DFT results

Compound; Symmetry; Case; Theory; ΔE_sub [eV]
Rb2ZnGeSe4; I-42m; lithium replacing zinc (Li_{Zn}), sublattice concentration 1/4; DFT (PBEsol); 0.25
CaSiO3-walstromite; -; scandium replacing calcium (Sc_{Ca}) (site 1 of 3), sublattice concentration 1/6; HSE06 hybrid DFT; 1.52
Ag2HgSiS4; Pmn21; Ga substituting for Hg, 1 in 4; DFT (PBEsol); -0.06
PtCu3; Pm-3m; Cd substituting for Pt, 1 in 8; DFT (PBEsol); 0.44